Computed values

trigonal BaMg2P2 (P-3m1) by DD-PBE0 -> theoretical E_gap 1.8 eV